First-principles data

At the PBEsol0 level, Hf2Zr2SnO10 (R-3m) shows a calculated band gap of 5.0 eV.
At the PBE+D3(BJ) level, CsRbSn2Cl6 (P4/mmm) (at 4 GPa) shows a calculated band gap of 0.0 eV.
At the r²SCAN level, Hf3TiO8 (Pmm2) shows a calculated band gap of 3.0 eV.
According to vdW-DF-cx, Ta3PtSi4 (Pm) has a calculated band gap of 0.0 eV.
At the HSE06 level, PbFCl-type CaHBr (+1% biaxial strain in the (001) plane) shows a calculated band gap of 5.0 eV.
According to HSE06@PBE, Na5LiS6 (Amm2) has a calculated band gap of 1.7 eV.
According to PBE+D3(BJ), inverse spinel MgGa2O4 (Imma) has a calculated band gap of 2.4 eV.
At the rev-vdW-DF2 level, Ge2Al2O5 (P-3m1) (on the lattice of Ge2Ga2O5) shows a calculated band gap of 0.5 eV.
According to HSE06@PBE, SnSi3O8 (P3m1) has a calculated band gap of 5.2 eV.
According to HSE06@PBE, BPO4 (P1) has a calculated band gap of 7.7 eV.
According to r²SCAN0, GeSi5 (C2/m) has a calculated band gap of 1.7 eV.
According to PBE, Sn2Si3O10 (C2) (on the lattice of Ge2Si3O10) has a calculated band gap of 3.3 eV.
At the HSE06@PBE level, Sn2OH2 (C2/m) (-0.75% biaxial strain in the (010) plane) (remark: doubtful: the step to a band edge, which was taken from another method's bands, may not hold here) shows a calculated band gap of 0.8 eV.
According to HSE06@PBE, Ga5AlP4As2 (P3m1) (+1.6% uniaxial strain along [11-20]) has a calculated band gap of 1.0 eV.
According to PBE, HfTi3O8 (C222) (+3% biaxial strain in the (010) plane) has a calculated band gap of 2.0 eV.
According to r²SCAN, WTi3O8 (P2/m) (+2.25% shear strain between [010] and [001]) has a calculated band gap of 0.0 eV.